Computed values

According to DFT (PBE), Hf$_{3}$Zr$_{2}$NiSn$_{3}$ (P6$_{3}$/mcm, #193) has an atomic volume of 21 Å^3/atom.